Within r2SCAN meta-GGA, a Zn-for-Al substitution (ZnAl) in rhombohedral TiNbRu4Al2 (R-3m) (1 in every 8 substituted) is found to have a unit-cell parameter a of 4.316 Å, a c lattice constant of 21.13 Å, a mean distance between the dopant and its 8 nearest neighbours of 2.661 Å and a relative change in volume per atom of -0.011 %. A S-for-F substitution (SF) in fluorite CaF2 (1 in every 16 substituted) was studied in DFT (PBE), where its unit-cell parameter a equals 5.632 Å, its mean distance between the dopant and its 4 nearest neighbours equals 2.609 Å and its relative change in volume per atom equals 6.809 %. In experiments on TiC (Fm-3m), a = 4.329 Å (fcc) and the density is 4.94 g/cm³ (fcc). Within DFT (PBEsol), rock-salt TiC (Fm-3m) is found to have a unit-cell parameter a of 4.298 Å, a theoretical density of 5.010 g cm⁻³, a mean distance to the closest neighbouring atom of 2.149 Å and a min. internuclear distance of 2.149 Å. A C-for-N substitution (CN) in rhombohedral Hf2NP (R-3m) (with 14.3% carbon) was studied in DFT (PBE), where its unit-cell parameter a equals 3.408 Å, its c lattice constant equals 17.62 Å, its mean distance between the dopant and its 6 nearest neighbours equals 2.299 Å and its relative change in volume per atom equals 0.447 %. orthorhombic WMoC (P2_12_12) was studied in DFT (PBE), where its unit-cell parameter a equals 4.747 Å, its unit-cell parameter b equals 5.227 Å, its c lattice constant equals 6.087 Å, its theoretical density equals 12.83 g cm⁻³, its mean distance to the closest neighbouring atom equals 2.106 Å and its min. internuclear distance equals 2.097 Å. Within DFT (PBE), a N-for-O substitution (NO) (next to 3 Si) in monoclinic ordered Sn0.25Si0.75O2 (C2/m) (with 4.17% nitrogen) is found to have a unit-cell parameter a of 8.690 Å, a unit-cell parameter b of 5.721 Å, a c lattice constant of 4.403 Å, a mean distance between the dopant and its 3 nearest neighbours of 1.914 Å and a relative change in volume per atom of 0.540 %. Within DFT (PBEsol), orthorhombic VWN2 (Pmm2) is found to have a unit-cell parameter a of 2.741 Å, a unit-cell parameter b of 2.798 Å and a c lattice constant of 4.819 Å. Within r2SCAN meta-GGA, a B-for-N substitution (BN) (next to 3 Hf and 3 Ti) in rhombohedral Hf2Ti3CN4 (R-3m) (with 8.33% boron) is found to have a unit-cell parameter a of 3.123 Å, a c lattice constant of 37.85 Å, a mean distance between the dopant and its 6 nearest neighbours of 2.224 Å and a relative change in volume per atom of 1.162 %.